DFT results

We ran r2SCAN on Nb-substituted cubic SrTiO3 (Pm-3m) ([Nb] = 2.1×10²¹ cm⁻³, 12.5% of Ti sites) (periodic neutral impurities, r2SCAN lattice of the undoped host, spin-orbit coupling neglected) (remark: not checked against measurements; forms that distort the whole host were lower) and found that its E_F relative to the CB edge is 0.264 eV.
We ran rev-vdW-DF2//r2SCAN+rVV10 on the reaction GaCl3(g) → GaCl2* + Cl* (dissociative adsorption) at two neighbouring atoms of a step's edge (bare Si and bare Si) on otherwise H-covered Si(001)-2×1 with unrebonded SB steps (4.73 nm² cell) (remark: r2SCAN+rVV10 missed its lab check on barriers; a barrierless path may exist; a higher saddle may lie on the way; a spin crossing wasn't calculated; the saddle covers only a later part of the step; the saddle covers only part of the step) and found that its energy barrier of the reverse step is 0.43 eV.